Calculated properties

compound  space group  system  theory  result  measured
ZrTiTa4Si12  P2  on the lattice of ZrTiV4Si12  RPBE  near-Fermi-level density of states (DOS, window half-width ≈ 0.4 eV) 0.234 states/eV per atom  -
rock salt gallium nitride  -  under uniaxial strain of +1.6% in the [111] direction  PET-MAD-S 1.6+D3(BJ) (machine-learned potential)  strain energy Es 3.684 meV per atom; uniaxial stress (+ tensile, − compressive) 8.064 GPa  -
cubic CsTlCl3  Fm-3m  -  DFT (LDA)  a 10.81 angstrom; volumetric mass density 4.663 g/cm^3; average distance from each atom to its closest neighbor 2.852 angstrom  -
zinc-blende GaAs  F-43m  -  PBE+D3(BJ)  νH 0.241; Vickers hardness (empirical model) 6.407 GPa; polycrystalline longitudinal sound velocity 4.868 km s⁻¹; polycrystalline shear wave velocity 2.845 km s⁻¹; Debye temperature derived from elastic moduli 330.7 K  Poisson's ratio 0.24, Knoop hardness 750 kgf/mm² (50 g load), longitudinal speed of sound 5.2 km/s (293 K), transverse speed of sound 3.35 km/s (300 K), Debye temperature 344 K (cubic)